DFT results

| crystal | space group | case | theory | remark | result |
|---|---|---|---|---|---|
| alpha-Al2O3 | R-3c | C on Al's site next to interstitial H, charge +2, C1 symmetry, local vibrational mode: the highest of 6, mainly a stretch of O-H | RPBE at r²SCAN's lattice | may depend on the cell's size and k-points; rough, as the stretch pulls hard on its neighbours | harmonic wavenumber 2730 cm-1 |
| N₂_ads → 2 N_ads on Mo(110) (NH precoverage = 7.1 nm⁻²) | - | 1.12 nm² cell | RPBE//rev-vdW-DF2 | not checked against measurements; the layer has a lower arrangement that the search missed; the search may have missed a lower arrangement of the layer | reaction energy (each species adsorbed separately) -1.93 eV |
| clean NiAl(110) surface | - | O atom (bonded to Mo, and to Al of the surface; one of 2 alike) of intact adsorbed MoO2Cl2, coverage 1.08 per nm² | PBEsol ΔSCF on r²SCAN+rVV10 geometries | its lab check passed, but had no case like this | core-level O 1s binding energy (from the Fermi level, calibrated to one measured line) 530.16 eV |
| gaseous VS2⁻ | - | triplet, anion of: vanadium disulfide | ωB97X-D3(BJ) | - | Hirshfeld charge on the V atom 0.14 e; Hirshfeld charge on each S atom -0.57 e; Hirshfeld spin population on the V atom 2.23; Hirshfeld spin population on each S atom -0.11 |
| Si(CH₃)₃(OH) on Ru(0001) | - | - | optB88-vdW//rev-vdW-DF2 | the same calculation in rev-vdW-DF2 missed its lab check | adsorption energy (negative if bound) -0.98 eV; formation energy (against CH4(g), SiH4(g), H2O(g) and H2(g)) -1.19 eV |
| H-covered Si₀.₅Ge₀.₅(100)(2×1) (two H per dimer, one on each atom) | - | recoil ejection of H from the surface, kick along the outward normal to the H atom, which has 1 H-Ge bond to the surface and is outermost, 1.22 nm² cell at 0 K | r²SCAN molecular dynamics | not checked against measurements; from the kinematics of one elastic head-on hit from behind, so not a sputtering threshold | minimum He ion energy to give the threshold recoil 5.03 eV; minimum Ne ion energy to give the threshold recoil 17.9 eV; minimum Ar ion energy to give the threshold recoil 33.7 eV; minimum Kr ion energy to give the threshold recoil 68.9 eV; minimum Xe ion energy to give the threshold recoil 107 eV; minimum electron energy to give the threshold recoil 1.49 keV |
| amorphous In-Ga-Zn oxide (In:Ga:Zn = 3:1:2) | - | In atom (bonded to 7 O; to 6 O without the defect; 2.64 Å from the defect) at interstitial H (charge -1; as a hydroxyl; nearest metals Ga at 2.4 Å, In at 2.6 Å, Zn at 2.7 Å, In at 2.7 Å and In at 2.9 Å) | LAK on r²SCAN geometries | such values missed their lab check, which had only other elements; a learned potential made the glass; metals trap two of the electrons, and in HSE06 such forms are almost never as stable as charge +1; includes a lasting rearrangement of the glass; the sign means little, as η is near 1 | quadrupole coupling C_Q of ¹¹⁵In -266 MHz |
| isolated neutral Ar–K atom pair | - | lowest electronic state found, head-on collision, by centre-of-mass energy | scalar-relativistic r²SCAN | not checked against measurements | distance of closest approach (at 1000 eV) 0.462 Å; distance of closest approach (at 3000 eV) 0.2987 Å |
| zinc-blende BP | F-43m | Zr on B's site, charge +1, Zr relaxed off the site, no free-carrier scattering, 1e20 defects/cm³ | PBEsol (partly with r²SCAN force constants) + T-matrix and Boltzmann transport | the same calculation in r2SCAN missed its lab check on dopants that give free carriers; from a small supercell, whose images affect the defect strongly | mean phonon-defect scattering rate from the force-constant change alone (1.5 THz) 0.17 ns⁻¹; mean phonon-defect scattering rate from the force-constant change alone (2 THz) 0.56 ns⁻¹; mean phonon-defect scattering rate from the force-constant change alone (3 THz) 3.2 ns⁻¹; mean phonon-defect scattering rate from the force-constant change alone (4 THz) 13 ns⁻¹; mean phonon-defect scattering rate from the force-constant change alone (6 THz) 180 ns⁻¹; mean phonon-defect scattering rate from the force-constant change alone (8 THz) 150 ns⁻¹ |
| fcc Ir(111) with 7.8 C atoms per nm², deposited at random and annealed | - | mean of 2 samples, 102 Å² surface cell | PBEsol + Boltzmann transport | the same calculation in r2SCAN missed its lab check | diffuseness 1 - p of electron scattering (share of drift momentum lost, 0 if specular) 0.831; added resistivity times thickness per surface of a thick film 4.88 μΩ cm nm |
| coherent Fe/TiN(100) film-substrate system, with Fe strained to the bare substrate | - | 3 monolayers | r²SCAN+rVV10 | - | work function 4.02 eV; shortest distance from the first layer to substrate N 1.92 Å; Bader charge per atom of the first layer 0.05 e; magnitude of the top layer's Hirshfeld spin moment per atom 3.26 μB; top layer's d-band centre relative to the Fermi level -1.48 eV |
| Al | Fm3̄m, #225 | phosphorus at a substitutional site (PAl), 108-site supercell | r²SCAN | so small an offset may be numerical | displacement of P off the lattice site 0.04 Å |